DFT results

Formula	Space group	System	Theory	V/N [Å3/atom]
AgAuCuVTe4	P222, orthorhombic	-	HSE06	31
ScRuCo2C	P4/mmm, tetragonal	biaxial ε_∥ = -1%, (001) plane	PET-OMat-S (machine-learned potential)	12